DFT results

r2SCAN+D3(BJ)-ATM predicts that gold substituting for zinc (Au_Zn) (site 3 of 3) in Sr2Pd3CuZn4 in P-4m2, #115 (12.5% Au-doped) has an electronic DOS in a window of about ±0.4 eV centered on the Fermi energy of 0.363 states/eV per atom.
MS-B86bl predicts that Sc3Sb2Te in P63/mmc has an electronic DOS in a window of about ±0.4 eV centered on the Fermi energy of 0.381 states/eV per atom.
DFT (r2SCAN) predicts that zinc substituting for zirconium (Zn_Zr) in AlB2-type zirconium diboride (1/8 substitution) has an electronic DOS in a window of about ±0.4 eV centered on the Fermi energy of 0.125 states/eV per atom.
DFT (PBEsol) predicts that chlorine substituting for bromine (Cl_Br) (5-fold site) in Na2FeBr4 in Cmmm, #65 (25% Cl-doped) has an electronic DOS in a window of about ±0.4 eV centered on the Fermi energy of 0.464 states/eV per atom, a spin polarization ratio near the Fermi energy of -99.98 %, a total spin moment per cell of 4 μ_B and a largest local spin magnetic moment μ_spin of 3.496 μ_B.
GAM gives Sc6GaAl in Amm2 an electronic DOS in a window of about ±0.4 eV centered on the Fermi energy of 1.307 states/eV per atom.
DFT (PBEsol) predicts that a neutral O vacancy in Ru2BiO6 in P-31m (27-atom cell) has an electronic DOS in a window of about ±0.4 eV centered on the Fermi energy of 0.734 states/eV per atom.
HSEsol gives a neutral O vacancy in Ba4GaO in Pmn21 (24-atom cell) an electronic DOS in a window of about ±0.4 eV centered on the Fermi energy of 0.752 states/eV per atom.
DFT (PBEsol) gives carbon substituting for oxygen (C_O) (4-fold site) in güggenite (MgCu2O3) (1/24 substitution) an electronic DOS in a window of about ±0.4 eV centered on the Fermi energy of 0.376 states/eV per atom.
hybrid DFT (HSE06) gives Ag substituting for Rh in HfRh4Zn2Al in P4/mmm (1 in 16) an electronic DOS in a window of about ±0.4 eV centered on the Fermi energy of 0.145 states/eV per atom.
DFT (r2SCAN) gives a neutral scandium-on-nickel antisite defect (Sc_Ni) in ScZrNi2 in Fm-3m, #225 (32 atoms per supercell) an electronic DOS in a window of about ±0.4 eV centered on the Fermi energy of 0.891 states/eV per atom.
DFT (PBEsol) predicts that Ag7Mn in P-1, #2 has an electronic DOS in a window of about ±0.4 eV centered on the Fermi energy of 0.366 states/eV per atom, a spin polarization ratio near the Fermi energy of -27.02 % and a largest local spin magnetic moment μ_spin of 3.934 μ_B.
r2SCAN+SOC gives antimony substituting for selenium (Sb_Se) (site 4 of 7) in Hf3Ta2S3Se7 in P3m1, #156 (1/21 substitution) an electronic DOS in a window of about ±0.4 eV centered on the Fermi energy of 0.360 states/eV per atom.
hybrid DFT (HSE06) gives TiCo4Al5 in P4/mmm an electronic DOS in a window of about ±0.4 eV centered on the Fermi energy of 0.262 states/eV per atom.
SCAN predicts that hafnium substituting for molybdenum (Hf_Mo) in Cr3Si-type trimolybdenum silicide (16.7% Hf-doped) has an electronic DOS in a window of about ±0.4 eV centered on the Fermi energy of 0.435 states/eV per atom.
WC predicts that HfZr4In in P2/m, #10 has an electronic DOS in a window of about ±0.4 eV centered on the Fermi energy of 1.182 states/eV per atom.
DFT (PBEsol) gives arsenic substituting for manganese (As_Mn) in Mn3Pt in Pm-3m, #221 (1/24 substitution) (remark: doubtful) an electronic DOS in a window of about ±0.4 eV centered on the Fermi energy of 0.787 states/eV per atom, a spin polarization ratio near the Fermi energy of -9.77 % and a largest local spin magnetic moment μ_spin of 2.896 μ_B.
r2SCAN+SOC predicts that W substituting for Ta in TiTa2Ru6Al3 in P-3m1 (12.5% W) has an electronic DOS in a window of about ±0.4 eV centered on the Fermi energy of 0.425 states/eV per atom.
DFT (PBEsol) predicts that Sc6IrTe2 in P-62m has an electronic DOS in a window of about ±0.4 eV centered on the Fermi energy of 1.029 states/eV per atom.
DFT (PBEsol) predicts that Hf substituting for Nb in Nb4N5 in I4/m (6.25% Hf) has an electronic DOS in a window of about ±0.4 eV centered on the Fermi energy of 0.230 states/eV per atom.
DFT (r2SCAN) gives platinum substituting for nickel (Pt_Ni) in RuCoNi in I4mm, #107 (1/9 substitution) an electronic DOS in a window of about ±0.4 eV centered on the Fermi energy of 1.117 states/eV per atom, a spin polarization ratio near the Fermi energy of -17.02 %, a total spin moment per cell of 29.38 μ_B and a largest local spin magnetic moment μ_spin of 2.050 μ_B.
DFT (r2SCAN) predicts that a neutral vacancy on the ruthenium sublattice (V_Ru) in Mo3Ru in Pm-3n, #223 (32 atoms per supercell) has an electronic DOS in a window of about ±0.4 eV centered on the Fermi energy of 1.010 states/eV per atom.
DFT (r2SCAN) predicts that Fe substituting for Ru (next to 8 Al) in TiTa2Ru5Al2 in P4/mmm (20% Fe) has an electronic DOS in a window of about ±0.4 eV centered on the Fermi energy of 0.461 states/eV per atom.
hybrid DFT (HSE06) predicts that a neutral vacancy on the zinc sublattice (V_Zn) in Mg3La4Zn in P4/mmm, #123 (32 atoms per supercell) has an electronic DOS in a window of about ±0.4 eV centered on the Fermi energy of 0.829 states/eV per atom.
hybrid DFT (HSE06) predicts that silver substituting for aluminum (Ag_Al) in Ti2AlN MAX phase (25% Ag-doped) has an electronic DOS in a window of about ±0.4 eV centered on the Fermi energy of 0.328 states/eV per atom.
DFT (LDA) predicts that bismuth substituting for indium (Bi_In) in Sc3InS in R-3m, #166 (1/7 substitution) has an electronic DOS in a window of about ±0.4 eV centered on the Fermi energy of 0.776 states/eV per atom.
hybrid DFT (HSE06) gives indium substituting for germanium (In_Ge) in Mn3Ge in P63/mmc, #194 (25% In-doped) an electronic DOS in a window of about ±0.4 eV centered on the Fermi energy of 0.485 states/eV per atom, a spin polarization ratio near the Fermi energy of -52.37 %, a total spin moment per cell of 51 μ_B and a largest local spin magnetic moment μ_spin of 4.356 μ_B.
SCAN+rVV10 gives Pd12Au3Bi in P4/mmm, #123 an electronic DOS in a window of about ±0.4 eV centered on the Fermi energy of 1.086 states/eV per atom.
BLYP predicts that a neutral vacancy on the yttrium sublattice (V_Y) in YTaAl in P4/nmm, #129 (24 atoms per supercell) has an electronic DOS in a window of about ±0.4 eV centered on the Fermi energy of 0.960 states/eV per atom.
HSE06+D3(BJ) gives Hf3TiSe4Te4 in P3m1, #156 an electronic DOS in a window of about ±0.4 eV centered on the Fermi energy of 0.211 states/eV per atom.
DFT (LDA) gives I substituting for S (site 4 of 4) in V2TaMoS8 in P-6m2 (1 in 24) an electronic DOS in a window of about ±0.4 eV centered on the Fermi energy of 0.456 states/eV per atom, a spin polarization ratio near the Fermi energy of -13.57 %, a total spin moment per cell of 4.273 μ_B and a largest local spin magnetic moment μ_spin of 0.772 μ_B.
DFT (r2SCAN) gives hafnium substituting for titanium (Hf_Ti) in TiW2 in Fd-3m, #227 (1/8 substitution) an electronic DOS in a window of about ±0.4 eV centered on the Fermi energy of 0.461 states/eV per atom.
hybrid DFT (HSE06) predicts that Hf2ZrNi4Ge2Si2 in Imm2, #44 has an electronic DOS in a window of about ±0.4 eV centered on the Fermi energy of 0.266 states/eV per atom and a Zr3Ni4Ge2Si2–Hf3Ni4Ge2Si2 mixing energy (Immm endmembers as reference) of 6.266 meV/atom.